Relaxed structures from a DFT study of H on O's site in a stack of amorphous Al2O3 between TiN(001) electrodes with 5.2 more O per nm²

They can include metastable forms and reference structures, such as a clean host or a free molecule. Learned potentials proposed many of the starting structures, and made any amorphous part.

A periodic cell (Al68HN65O113Ti65), relaxed in r2SCAN:
312
Lattice="10.79 0 0 0 10.79 0 0.1492 -0.0123 27.499" pbc="T T T"
Ti 8.801 4.157 0.048
N 0.954 0.547 0.149
N 0.14 4.611 0.138
Ti 2.285 5.038 0.091
N 4.291 5.498 0.079
N 8.463 6.356 0.135
Ti 10.597 6.848 0.109
Ti 8.056 8.489 0.09
N 5.126 1.316 0.172
N 9.286 2.184 0.155
N 2.651 2.98 0.164
N 6.778 3.829 0.167
N 1.823 7.162 0.243
N 5.911 7.954 0.202
N 10.101 8.847 0.199
N 3.47 9.603 0.211
N 7.597 10.462 0.16
N 9.689 0.11 2.215
Ti 0.967 0.543 2.248
N 3.055 0.922 2.224
Ti 5.123 1.346 2.228
N 7.195 1.756 2.221
Ti 9.281 2.144 2.238
N 0.568 2.584 2.203
Ti 2.671 2.981 2.243
N 4.71 3.413 2.247
Ti 6.747 3.807 2.235
N 8.854 4.244 2.162
Ti 0.157 4.616 2.218
N 2.229 5.067 2.208
N 6.365 5.908 2.182
Ti 8.427 6.333 2.215
N 10.527 6.743 2.208
Ti 5.896 7.982 2.234
N 8.023 8.41 2.196
N 1.397 9.244 2.239
Ti 3.467 9.637 2.245
N 5.535 10.057 2.229
Ti 4.309 5.488 2.26
Ti 1.856 7.172 2.275
N 3.882 7.561 2.266
Ti 10.12 8.87 2.278
Ti 7.609 10.492 2.252
Ti 9.692 0.108 4.349
N 0.978 0.517 4.343
N 5.132 1.343 4.344
N 9.28 2.175 4.341
N 2.641 3.004 4.346
Ti 8.863 4.258 4.341
N 0.149 4.668 4.338
Ti 2.22 5.08 4.337
Ti 6.377 5.904 4.344
N 8.448 6.328 4.338
Ti 10.519 6.741 4.317
Ti 8.033 8.401 4.318
Ti 3.061 0.923 4.374
Ti 7.202 1.762 4.365
Ti 0.57 2.596 4.369
Ti 4.717 3.417 4.395
N 6.786 3.836 4.354
N 4.3 5.493 4.369
N 1.807 7.157 4.368
Ti 3.881 7.572 4.403
N 5.959 7.984 4.352
N 10.108 8.822 4.367
Ti 1.392 9.229 4.356
N 3.467 9.643 4.353
Ti 5.545 10.06 4.378
N 7.62 10.479 4.353
Ti 0.966 0.499 6.446
Ti 5.147 1.335 6.447
Ti 2.631 3.012 6.447
Ti 0.145 4.696 6.442
Ti 8.476 6.371 6.447
Ti 5.995 7.998 6.449
Ti 3.466 9.635 6.445
Ti 7.65 10.463 6.45
N 9.701 0.101 6.482
N 3.057 0.928 6.493
N 7.217 1.758 6.504
Ti 9.297 2.16 6.45
N 0.569 2.603 6.508
N 4.716 3.422 6.528
Ti 6.801 3.844 6.478
N 8.873 4.262 6.501
N 2.217 5.087 6.512
Ti 4.291 5.507 6.494
N 6.387 5.919 6.505
N 10.515 6.75 6.469
Ti 1.763 7.162 6.478
N 3.889 7.574 6.524
N 8.04 8.411 6.491
Ti 10.097 8.819 6.48
N 1.389 9.231 6.493
N 5.556 10.059 6.515
N 1.007 0.526 8.494
N 5.133 1.345 8.51
N 9.307 2.187 8.502
N 2.643 3.001 8.525
N 8.443 6.372 8.531
N 1.772 7.15 8.514
N 3.489 9.64 8.529
Ti 4.653 3.355 8.648
N 6.809 3.823 8.556
N 0.136 4.707 8.588
N 4.307 5.508 8.562
N 5.998 8.005 8.555
N 10.082 8.827 8.553
N 7.642 10.477 8.558
Ti 3.051 0.89 8.652
Ti 7.227 1.709 8.704
Ti 0.61 2.586 8.708
Ti 8.92 4.24 8.652
Ti 6.466 5.982 8.697
Ti 3.906 7.629 8.653
Ti 5.561 10.07 8.727
Ti 2.147 5.127 8.764
Ti 1.386 9.219 8.812
Ti 9.751 0.129 8.868
Ti 8.004 8.476 8.941
Ti 10.431 6.796 8.997
O 3.076 0.92 10.537
O 7.15 1.93 10.518
O 6.293 5.622 10.504
O 3.903 7.363 10.538
O 1.534 9.056 10.526
O 9.961 0.205 10.555
O 0.647 2.7 10.635
O 4.818 3.629 10.586
O 8.675 4.146 10.564
O 2.493 5.175 10.569
O 5.626 10.147 10.636
Al 4.406 5.594 10.748
O 10.137 6.937 10.727
Al 6.811 3.815 10.777
O 7.898 8.569 10.863
Al 10.044 3.51 11.512
Al 2.625 8.167 11.544
Al 4.369 0.181 11.649
Al 2.08 1.962 11.651
Al 9.268 7.983 11.879
Al 6.82 9.692 12.004
Al 10.059 0.127 12.346
Al 7.331 1.561 12.299
Al 1.851 5.161 12.284
O 3.624 9.426 12.313
O 8.194 10.759 12.385
O 9.173 2.277 12.479
O 6.476 3.188 12.506
O 2.55 3.477 12.543
Al 4.615 3.452 12.528
O 0.126 4.66 12.51
O 4.484 5.337 12.498
O 1.07 0.857 12.578
O 3.98 1.641 12.639
O 1.946 6.93 12.573
O 10.41 9.156 12.585
O 5.876 0.38 12.923
O 6.099 8.546 13.22
O 8.678 7.772 13.575
Al 4.432 8.742 13.742
O 10.099 0.56 14.223
Al 9.476 2.46 14.228
Al 10.443 8.416 14.236
Al 4.499 0.961 14.306
Al 1.046 1.117 14.32
O 4.475 3.819 14.349
O 1.94 5.104 14.296
Al 4.853 5.629 14.319
O 9.102 4.218 14.436
Al 0.078 4.718 14.408
O 3.856 7.207 14.389
Al 2.73 3.515 14.519
O 6.627 6.068 14.46
O 10.786 6.633 14.549
Al 1.991 6.956 14.525
Al 7.16 7.902 14.507
O 1.509 8.725 14.49
O 0.445 2.823 14.553
O 2.806 1.723 14.767
O 3.979 10.085 14.819
O 8.185 1.646 15.116
Al 7.882 5.128 15.289
O 7.496 9.774 15.348
Al 8.97 10.75 15.498
Al 2.419 9.69 15.612
O 5.339 1.468 15.811
O 9.947 9.18 15.787
O 1.374 0.278 15.897
Al 6.856 2.263 15.988
O 6.136 7.916 16.131
O 7.026 3.955 16.291
O 4.545 5.555 16.32
O 8.744 6.323 16.308
O 2.588 3.481 16.411
O 0.091 4.742 16.421
Al 10.595 6.476 16.359
O 1.553 6.966 16.408
Al 2.243 1.679 16.611
Al 6.861 9.32 16.904
O 2.946 8.944 17.113
Al 5.529 6.67 17.182
O 9.196 0.284 17.36
Al 3.775 4.396 17.366
H 0.894 2.257 17.465
Al 1.092 3.986 17.626
Al 9.827 9.339 17.616
O 6.995 1.731 17.72
O 3.418 1.085 17.761
Al 5.224 1.321 17.808
Al 1.517 8.024 17.796
O 10.33 7.527 17.872
O 5.622 10.159 17.858
Al 8.394 6.816 17.997
O 8.099 8.609 17.954
O 5.01 3.341 18.084
O 6.842 5.879 18.088
Al 6.868 3.98 18.153
Al 4.202 9.155 18.244
O 0.767 9.644 18.175
O 8.662 3.425 18.398
O 2.434 4.943 18.388
Al 8.633 1.614 18.467
O 4.726 7.498 18.514
O 0.308 3.744 19.289
O 1.494 7.236 19.41
O 9.235 6.084 19.459
Al 3.237 1.055 19.566
O 5.107 1.159 19.673
Al 9.467 4.319 19.683
O 1.456 1.111 19.805
O 3.68 9.919 19.754
Al 0.728 10.304 19.811
O 6.621 3.824 19.903
Al 10.524 7.363 19.883
O 4.379 5.292 19.954
Al 2.685 5.947 19.967
O 9.961 9.255 20.01
O 9.168 1.165 20.119
O 3.215 2.744 20.236
Al 4.845 3.52 20.186
Al 5.158 6.895 20.244
Al 5.599 10.302 20.34
Al 1.497 3.106 20.514
O 6.13 8.522 20.453
O 3.608 7.44 21.036
O 1.788 4.899 21.105
Al 8.813 10.257 21.117
O 7.078 0.097 21.267
O 8.897 3.824 21.316
O 6.556 6.196 21.319
O 1.554 9.731 21.293
Al 3.273 9.129 21.544
Al 6.958 4.369 21.555
O 10.661 6.822 21.616
Al 9.645 2.071 21.742
Al 6.994 7.83 21.837
O 0.544 2.633 21.935
O 5.4 3.429 21.956
O 8.533 8.641 22.045
O 4.767 10.152 21.953
O 9.961 0.25 22.276
Al 0.939 5.635 22.419
Al 5.989 0.382 22.741
Al 0.749 10.337 22.804
Al 9.812 7.734 22.895
O 7.31 4.61 23.307
O 9 2.403 23.439
O 2.914 9.414 23.413
O 1.675 0.929 23.509
O 4.708 1.383 23.491
O 1.981 6.575 23.484
O 6.417 7.746 23.526
O 0.301 8.764 23.537
Al 4.558 3.313 23.57
O 2.781 3.662 23.596
O 10.908 4.538 23.621
Al 1.266 2.727 23.653
Al 9.015 4.288 23.691
O 9.002 6.431 23.746
O 4.733 5.258 23.807
O 7.308 10.612 23.844
Al 3.299 0.328 23.992
Al 6.309 5.948 23.97
Al 1.966 8.181 24.314
Al 3.141 5.574 24.419
Al 8.494 1.058 24.501
Al 6.94 9.031 24.673
O 4.871 3.309 25.439
O 3.535 7.263 25.376
O 9.694 0.24 25.496
O 0.68 2.857 25.459
Al 0.302 4.752 25.522
Al 8.74 6.479 25.534
O 7.408 1.815 25.643
O 9.185 4.51 25.552
O 6.897 6.025 25.632
O 8.224 8.291 25.643
O 5.62 9.67 25.621
O 3.249 0.719 25.679
O 2.086 5.068 25.74
O 1.577 9.096 25.748
O 10.615 6.548 25.775
Ti 4.872 3.37 27.147
Ti 3.907 7.519 27.126
Ti 9.838 0.107 27.252
Ti 0.733 2.513 27.298
Ti 3.223 0.909 27.386
Ti 7.306 1.715 27.372
Ti 5.621 9.975 27.367
Ti 6.452 5.928 27.483
Ti 1.535 9.266 27.455

A periodic cell (Al68HN65O113Ti65), relaxed in r2SCAN:
312
Lattice="10.79 0 0 0 10.79 0 0.1492 -0.0123 27.499" pbc="T T T"
Ti 8.814 4.129 0.032
Ti 6.315 5.889 0.015
N 0.966 0.525 0.141
N 9.3 2.158 0.138
N 6.791 3.8 0.149
N 0.162 4.598 0.112
Ti 2.31 5.012 0.091
N 4.317 5.442 0.101
N 8.476 6.333 0.122
Ti 10.619 6.835 0.09
Ti 8.057 8.468 0.077
N 7.621 10.444 0.145
N 5.141 1.303 0.155
N 2.666 2.963 0.153
N 1.829 7.144 0.24
N 5.94 7.944 0.204
N 10.114 8.826 0.182
N 3.49 9.603 0.212
N 8.873 4.219 2.144
N 9.707 0.088 2.204
Ti 0.98 0.52 2.238
N 3.072 0.903 2.214
Ti 5.144 1.329 2.22
N 7.215 1.733 2.204
Ti 9.297 2.122 2.224
N 0.584 2.563 2.183
Ti 2.69 2.956 2.234
N 4.729 3.386 2.237
Ti 6.769 3.778 2.227
Ti 0.174 4.596 2.202
N 2.245 5.044 2.193
Ti 4.327 5.447 2.249
N 6.385 5.881 2.173
Ti 8.453 6.308 2.201
N 10.543 6.722 2.191
N 3.9 7.539 2.226
Ti 5.929 7.968 2.234
N 8.042 8.388 2.182
N 1.413 9.225 2.224
Ti 3.488 9.631 2.248
N 5.557 10.04 2.215
Ti 7.629 10.475 2.241
Ti 1.86 7.15 2.264
Ti 10.129 8.848 2.263
Ti 9.712 0.086 4.337
N 0.997 0.493 4.333
N 5.152 1.319 4.334
Ti 7.224 1.736 4.347
N 9.299 2.151 4.325
N 2.661 2.98 4.334
N 6.806 3.81 4.337
Ti 8.882 4.232 4.322
N 0.169 4.645 4.32
Ti 2.241 5.056 4.319
Ti 6.395 5.879 4.321
N 8.468 6.304 4.32
Ti 10.539 6.718 4.305
N 5.977 7.962 4.338
Ti 8.052 8.38 4.311
Ti 1.409 9.208 4.339
N 3.488 9.62 4.343
N 7.64 10.456 4.341
Ti 3.08 0.902 4.359
Ti 0.587 2.57 4.357
Ti 4.737 3.391 4.374
N 4.319 5.467 4.355
N 1.826 7.134 4.353
Ti 3.9 7.547 4.375
N 10.127 8.799 4.353
Ti 5.564 10.039 4.354
Ti 0.997 0.469 6.436
Ti 5.165 1.306 6.434
Ti 9.312 2.13 6.436
Ti 2.662 2.981 6.432
Ti 0.166 4.674 6.422
Ti 8.493 6.342 6.425
Ti 6.006 7.974 6.428
Ti 3.488 9.617 6.431
Ti 7.663 10.444 6.438
N 9.723 0.076 6.467
N 3.079 0.903 6.492
N 7.236 1.732 6.483
N 0.59 2.576 6.486
N 4.737 3.395 6.505
Ti 6.815 3.815 6.455
N 8.892 4.236 6.476
N 2.239 5.061 6.49
Ti 4.315 5.48 6.472
N 6.405 5.893 6.481
N 10.535 6.726 6.454
Ti 1.788 7.143 6.458
N 3.909 7.549 6.503
N 8.059 8.388 6.49
Ti 10.123 8.798 6.466
N 1.411 9.207 6.477
N 5.574 10.034 6.485
N 1.043 0.496 8.489
N 5.152 1.315 8.499
N 9.324 2.157 8.481
N 2.669 2.969 8.509
N 6.825 3.802 8.515
N 4.338 5.488 8.526
N 8.459 6.34 8.502
N 1.799 7.129 8.491
N 6.013 7.968 8.517
N 10.11 8.803 8.532
N 3.504 9.615 8.507
N 7.659 10.456 8.543
Ti 0.627 2.557 8.641
Ti 8.919 4.227 8.623
N 0.157 4.679 8.563
Ti 3.936 7.593 8.647
Ti 3.084 0.869 8.688
Ti 7.254 1.684 8.709
Ti 4.683 3.329 8.656
Ti 2.175 5.104 8.734
Ti 6.476 5.945 8.689
Ti 8.019 8.443 8.845
Ti 1.426 9.188 8.816
Ti 5.562 10.036 8.752
Ti 9.782 0.095 8.87
Ti 10.459 6.766 8.951
O 7.193 1.916 10.502
O 4.862 3.607 10.529
O 8.661 4.157 10.521
O 2.546 5.196 10.509
O 6.304 5.601 10.509
O 3.963 7.33 10.536
O 1.607 9.016 10.53
O 10.027 0.148 10.552
O 3.164 0.923 10.615
O 0.623 2.612 10.558
O 5.543 9.972 10.568
O 10.166 6.911 10.679
Al 6.794 3.779 10.812
Al 4.436 5.539 10.756
O 7.904 8.543 10.799
Al 10.063 3.488 11.386
Al 1.993 1.907 11.588
Al 2.703 8.131 11.556
Al 4.417 0.173 11.761
Al 9.286 7.977 11.778
Al 6.88 9.67 11.926
Al 7.362 1.512 12.32
O 9.188 2.271 12.338
O 2.688 3.364 12.255
O 0.223 4.621 12.333
Al 2.016 5.037 12.252
Al 10.12 0.109 12.365
O 3.637 9.403 12.398
O 8.299 10.687 12.406
O 6.42 3.146 12.502
O 4.417 5.268 12.524
O 10.428 9.106 12.55
O 6.017 0.322 12.585
O 2.014 6.864 12.564
O 1.082 0.86 12.662
Al 4.525 3.324 12.661
O 4.071 1.503 12.969
O 6.117 8.596 13.291
O 8.636 7.689 13.462
Al 4.435 8.803 13.847
Al 9.393 2.533 14.066
Al 10.84 4.68 14.139
O 10.077 0.648 14.218
O 9.038 4.3 14.242
O 1.945 4.976 14.229
Al 10.365 8.359 14.156
Al 4.767 5.591 14.33
Al 7.12 7.606 14.34
Al 1.01 1.284 14.436
O 10.718 6.55 14.42
Al 1.985 6.9 14.428
O 3.876 7.218 14.418
O 0.278 2.907 14.479
O 4.399 3.837 14.479
O 6.547 5.928 14.491
O 1.373 8.652 14.569
Al 4.098 1.076 14.696
O 7.989 1.752 14.717
O 2.596 1.932 14.929
O 3.826 10.077 14.986
Al 2.773 3.647 15.142
Al 7.829 4.952 15.296
Al 8.941 0.207 15.482
O 9.578 9.229 15.57
Al 2.223 9.637 15.728
O 1.185 0.231 15.946
O 5.217 1.519 15.977
Al 6.889 1.962 16.02
O 6.355 8.055 16.027
O 7.352 10.662 16.094
Al 10.586 6.262 16.187
O 1.612 6.67 16.174
O 7.042 3.763 16.307
O 8.685 6.224 16.256
O 4.528 5.626 16.449
O 10.741 4.59 16.47
O 2.595 3.801 16.895
Al 5.565 6.824 17.078
Al 6.864 9.395 17.11
O 9.548 0.961 17.166
O 2.625 8.818 17.261
Al 9.788 8.932 17.279
H 0.78 2.337 17.472
Al 0.582 0.72 17.561
O 10.502 7.353 17.597
Al 1.012 3.974 17.663
O 3.555 0.542 17.78
Al 5.141 1.4 17.846
Al 3.778 4.755 17.825
Al 1.655 7.343 17.765
O 6.97 1.818 17.871
O 8.189 8.506 17.934
Al 8.376 6.681 17.958
O 0.247 9.803 18.021
Al 6.803 3.902 18.143
O 6.773 5.907 18.083
O 4.911 3.318 18.177
Al 4.002 9.486 18.155
O 5.742 10.166 18.243
O 4.76 7.763 18.334
Al 8.653 1.814 18.491
O 8.66 3.607 18.462
O 2.172 5.72 18.462
O 1.342 0.677 19.282
O 0.379 3.895 19.39
Al 3.094 0.957 19.47
O 9.268 6.194 19.475
O 4.295 5.414 19.575
O 1.304 7.793 19.571
Al 0.84 9.768 19.727
O 4.977 1.277 19.794
Al 9.487 4.422 19.757
O 6.568 3.76 19.919
O 3.62 9.922 19.852
Al 5.223 6.979 19.994
O 9.141 1.264 20.103
O 2.992 2.706 20.083
Al 4.861 3.128 20.144
Al 2.714 6.232 20.122
Al 10.405 7.43 20.147
O 9.955 9.174 20.229
Al 5.624 10.268 20.221
O 6.202 8.498 20.373
Al 1.53 3.432 20.708
O 3.667 7.486 20.981
Al 8.766 10.268 21.133
O 7.064 0.128 21.191
O 1.872 5.12 21.224
O 6.445 6.192 21.218
O 8.92 3.921 21.361
O 1.58 9.837 21.36
Al 6.773 4.417 21.538
Al 3.318 9.189 21.578
Al 9.586 2.127 21.707
O 10.634 6.802 21.78
Al 6.885 7.802 21.841
O 0.523 2.611 21.881
O 5.229 3.459 21.905
O 4.881 10.018 21.922
O 8.428 8.617 22.107
O 9.826 0.315 22.309
Al 0.982 5.707 22.609
Al 5.983 0.337 22.701
Al 0.613 10.429 22.743
Al 9.692 7.746 22.992
O 7.209 4.614 23.268
O 4.673 1.334 23.411
O 8.978 2.448 23.423
O 2.7 3.438 23.385
O 2.961 9.435 23.422
Al 4.435 3.298 23.548
O 6.353 7.689 23.539
O 0.193 8.851 23.505
O 1.568 0.884 23.559
Al 8.96 4.335 23.642
O 10.917 4.533 23.635
O 2.021 6.721 23.601
Al 1.186 2.672 23.666
O 4.627 5.26 23.818
O 8.948 6.366 23.764
O 7.304 10.592 23.802
Al 3.247 0.363 23.995
Al 6.23 5.912 24.03
Al 1.794 8.37 24.229
Al 8.493 1.052 24.454
Al 3.248 5.905 24.638
Al 6.923 9.009 24.653
O 4.835 3.278 25.394
O 9.694 0.234 25.459
O 0.677 2.849 25.465
O 9.175 4.489 25.54
Al 0.32 4.728 25.532
O 3.806 7.319 25.546
O 7.413 1.788 25.619
Al 8.717 6.422 25.566
O 8.222 8.255 25.605
O 5.656 9.702 25.622
O 3.243 0.741 25.674
O 2.134 5.066 25.697
O 6.879 5.976 25.65
O 10.612 6.53 25.748
O 1.577 9.096 25.753
Ti 4.881 3.338 27.109
Ti 9.851 0.085 27.217
Ti 7.325 1.7 27.349
Ti 0.748 2.489 27.309
Ti 3.995 7.538 27.307
Ti 3.237 0.888 27.388
Ti 5.652 9.985 27.361
Ti 1.559 9.243 27.475

A periodic cell (Al68N65O114Ti65), relaxed in r2SCAN:
312
Lattice="10.79 0 0 0 10.79 0 0.1492 -0.0123 27.499" pbc="T T T"
Ti 8.81 4.154 0.01
N 0.963 0.536 0.139
N 9.295 2.179 0.148
N 0.145 4.606 0.134
Ti 2.287 5.029 0.082
N 4.306 5.472 0.109
N 8.465 6.348 0.134
Ti 10.602 6.838 0.099
Ti 8.056 8.479 0.08
N 5.133 1.31 0.167
N 2.654 2.973 0.158
N 6.792 3.824 0.162
N 5.926 7.947 0.205
N 10.111 8.838 0.195
N 3.479 9.605 0.213
N 7.61 10.456 0.16
N 1.827 7.147 0.25
N 9.699 0.102 2.212
Ti 0.974 0.535 2.239
N 3.063 0.915 2.222
Ti 5.131 1.34 2.223
N 7.204 1.749 2.218
Ti 9.291 2.139 2.231
N 0.576 2.576 2.2
Ti 2.676 2.971 2.238
N 4.72 3.401 2.247
Ti 6.763 3.799 2.232
N 8.863 4.236 2.157
Ti 0.159 4.606 2.217
N 2.236 5.057 2.207
N 6.376 5.897 2.184
Ti 8.434 6.32 2.215
N 10.534 6.734 2.207
Ti 5.908 7.973 2.235
N 8.033 8.401 2.194
N 1.405 9.235 2.234
Ti 3.475 9.634 2.242
N 5.545 10.049 2.228
Ti 7.62 10.486 2.249
Ti 4.322 5.473 2.259
Ti 1.864 7.161 2.27
N 3.891 7.553 2.261
Ti 10.129 8.862 2.272
Ti 9.702 0.1 4.347
N 0.987 0.508 4.341
N 5.141 1.334 4.343
N 9.289 2.167 4.338
N 2.649 2.995 4.346
Ti 8.873 4.248 4.341
N 0.158 4.658 4.338
Ti 2.228 5.069 4.338
Ti 6.386 5.894 4.348
N 8.457 6.318 4.336
Ti 10.527 6.732 4.316
Ti 8.043 8.392 4.316
Ti 3.069 0.915 4.37
Ti 7.212 1.753 4.361
Ti 0.578 2.586 4.362
Ti 4.726 3.406 4.389
N 6.796 3.826 4.351
N 4.309 5.482 4.368
N 1.816 7.147 4.367
Ti 3.89 7.561 4.398
N 5.968 7.975 4.352
N 10.117 8.813 4.363
Ti 1.401 9.22 4.354
N 3.477 9.634 4.352
Ti 5.554 10.052 4.372
N 7.63 10.47 4.351
Ti 0.978 0.493 6.449
Ti 5.155 1.325 6.446
Ti 2.638 3.001 6.447
Ti 0.156 4.682 6.442
Ti 8.484 6.36 6.447
Ti 6.004 7.989 6.447
Ti 3.476 9.627 6.444
Ti 7.658 10.453 6.45
N 9.711 0.092 6.478
N 3.066 0.918 6.492
N 7.226 1.748 6.5
Ti 9.308 2.152 6.452
N 0.578 2.593 6.503
N 4.725 3.411 6.526
Ti 6.81 3.832 6.476
N 8.882 4.251 6.5
N 2.225 5.076 6.509
Ti 4.299 5.496 6.491
N 6.395 5.909 6.504
N 10.524 6.74 6.467
Ti 1.772 7.151 6.479
N 3.897 7.564 6.521
N 8.049 8.401 6.485
Ti 10.106 8.81 6.481
N 1.398 9.222 6.489
N 5.564 10.05 6.508
N 1.021 0.518 8.494
N 5.143 1.334 8.508
N 9.318 2.179 8.501
N 2.651 2.989 8.525
N 6.816 3.812 8.548
N 8.45 6.36 8.529
N 1.784 7.141 8.511
N 6.007 7.993 8.549
N 10.091 8.816 8.549
N 3.499 9.629 8.524
N 0.144 4.693 8.587
N 4.314 5.498 8.556
N 7.65 10.467 8.555
Ti 3.063 0.883 8.672
Ti 7.233 1.7 8.716
Ti 0.618 2.577 8.744
Ti 4.665 3.349 8.666
Ti 8.926 4.229 8.664
Ti 6.471 5.968 8.7
Ti 3.914 7.615 8.664
Ti 5.569 10.056 8.743
Ti 2.162 5.115 8.779
Ti 1.399 9.208 8.818
Ti 9.761 0.118 8.87
Ti 10.44 6.785 8.996
Ti 8.014 8.464 8.954
O 9.979 0.196 10.549
O 3.102 0.91 10.545
O 7.164 1.921 10.517
O 6.299 5.609 10.504
O 3.913 7.351 10.536
O 1.554 9.045 10.525
O 0.649 2.685 10.639
O 4.825 3.618 10.577
O 8.678 4.139 10.563
O 2.503 5.165 10.567
O 5.631 10.109 10.617
O 10.138 6.927 10.716
Al 6.813 3.804 10.806
Al 4.415 5.584 10.774
O 7.909 8.551 10.852
Al 10.047 3.508 11.534
Al 2.637 8.16 11.563
Al 4.405 0.167 11.676
Al 2.107 1.938 11.688
Al 9.272 7.963 11.889
Al 6.836 9.684 12.019
Al 7.341 1.541 12.315
Al 1.86 5.138 12.308
O 3.649 9.411 12.313
Al 10.08 0.11 12.353
O 8.225 10.741 12.368
O 9.161 2.279 12.478
O 6.464 3.17 12.507
O 2.572 3.465 12.522
O 0.13 4.667 12.503
O 4.495 5.317 12.512
O 1.071 0.836 12.578
Al 4.594 3.436 12.565
O 1.961 6.907 12.56
O 10.423 9.136 12.566
O 3.987 1.614 12.664
O 5.911 0.364 12.854
O 6.111 8.533 13.219
O 8.674 7.764 13.565
Al 4.45 8.729 13.754
O 10.094 0.554 14.214
Al 9.473 2.46 14.233
Al 10.467 8.411 14.225
Al 1.046 1.114 14.335
O 1.947 5.089 14.295
Al 4.417 0.988 14.38
O 4.454 3.797 14.371
O 9.091 4.22 14.429
Al 10.864 4.715 14.437
Al 4.841 5.61 14.359
O 3.858 7.195 14.388
O 1.533 8.712 14.445
O 0.439 2.832 14.497
O 6.613 6.067 14.476
O 10.793 6.636 14.528
Al 1.994 6.944 14.527
Al 7.164 7.9 14.528
Al 2.703 3.49 14.607
O 2.766 1.704 14.758
O 3.997 10.076 14.818
O 8.162 1.632 15.083
Al 7.881 5.136 15.296
O 7.495 9.742 15.333
Al 8.965 10.731 15.483
Al 2.429 9.668 15.593
O 5.343 1.466 15.835
O 9.951 9.154 15.771
O 1.364 0.212 15.862
Al 6.864 2.264 15.996
O 6.107 7.924 16.144
O 7.019 3.961 16.279
O 4.497 5.539 16.339
O 8.727 6.358 16.296
Al 10.584 6.512 16.348
O 2.551 3.422 16.438
O 10.867 4.791 16.397
O 1.545 7.001 16.392
Al 2.032 1.628 16.764
Al 6.857 9.329 16.91
O 2.952 8.951 17.108
Al 5.493 6.662 17.187
O 9.145 0.245 17.323
Al 3.699 4.366 17.382
O 0.579 2.223 17.505
Al 9.821 9.339 17.604
O 7.037 1.809 17.739
Al 0.928 3.932 17.676
O 3.389 1.077 17.78
Al 5.217 1.363 17.816
Al 1.523 8.038 17.794
O 10.332 7.534 17.88
O 5.636 10.188 17.881
Al 8.357 6.824 17.996
O 8.092 8.61 17.951
O 4.987 3.343 18.096
O 6.819 5.875 18.075
Al 6.872 3.954 18.151
Al 4.202 9.188 18.238
O 0.765 9.658 18.169
Al 8.818 1.701 18.375
O 8.68 3.52 18.411
O 2.357 4.912 18.401
O 4.713 7.525 18.513
O 0.255 3.91 19.444
O 1.495 7.252 19.409
O 9.168 6.167 19.503
Al 3.229 1.09 19.581
O 5.096 1.193 19.685
Al 9.404 4.408 19.747
O 3.685 9.931 19.762
Al 0.731 10.323 19.797
O 1.476 1.107 19.919
O 6.62 3.852 19.91
O 4.37 5.314 19.911
Al 2.664 5.933 19.938
Al 10.518 7.39 19.863
O 9.954 9.287 19.998
O 9.197 1.221 20.086
O 3.203 2.784 20.236
Al 4.837 3.537 20.157
Al 5.134 6.916 20.233
Al 5.592 10.329 20.319
O 6.116 8.547 20.445
Al 1.489 3.163 20.53
O 3.607 7.453 21.053
Al 8.8 10.298 21.068
O 7.075 0.131 21.249
O 1.858 4.929 21.171
O 6.517 6.218 21.338
O 1.535 9.7 21.285
O 8.865 3.894 21.393
Al 3.275 9.143 21.517
Al 6.913 4.396 21.567
O 10.68 6.851 21.612
Al 9.642 2.099 21.715
Al 6.969 7.857 21.823
O 5.375 3.448 21.947
O 0.531 2.668 21.952
O 8.51 8.669 22.017
O 4.764 10.176 21.954
O 9.93 0.283 22.258
Al 0.962 5.676 22.43
Al 5.991 0.41 22.719
Al 0.722 10.389 22.742
Al 9.78 7.758 22.849
O 7.282 4.629 23.324
O 8.999 2.416 23.429
O 2.907 9.424 23.404
O 1.67 0.936 23.494
O 4.712 1.403 23.492
O 1.974 6.623 23.539
O 6.414 7.768 23.527
O 0.24 8.827 23.513
Al 1.267 2.735 23.637
Al 4.543 3.333 23.556
O 2.775 3.655 23.618
Al 9.009 4.306 23.606
O 10.911 4.576 23.617
O 8.998 6.453 23.723
O 4.722 5.264 23.798
O 7.305 10.629 23.833
Al 3.303 0.339 23.959
Al 6.29 5.973 23.959
Al 1.838 8.261 24.22
Al 8.503 1.065 24.474
Al 3.166 5.635 24.455
Al 6.945 9.051 24.659
O 4.876 3.319 25.443
O 9.696 0.242 25.487
O 0.677 2.864 25.452
O 9.182 4.519 25.535
Al 0.3 4.761 25.491
Al 8.739 6.478 25.506
O 3.696 7.188 25.454
O 7.423 1.808 25.642
O 6.893 6.034 25.628
O 8.222 8.294 25.641
O 5.639 9.685 25.631
O 3.247 0.704 25.661
O 2.085 5.08 25.744
O 10.608 6.554 25.77
O 1.601 9.032 25.75
Ti 4.878 3.365 27.144
Ti 9.849 0.098 27.237
Ti 3.955 7.502 27.166
Ti 0.739 2.514 27.278
Ti 3.227 0.897 27.364
Ti 7.317 1.71 27.362
Ti 5.632 9.978 27.367
Ti 6.474 5.913 27.467
Ti 1.554 9.247 27.453
